First-principles data

Bi$_{3}$Sc$_{4}$Te in Cmmm, no. 65; r2SCAN+rVV10; interband ε2 (3 eV): 14; interband ε2 (5 eV): 7.7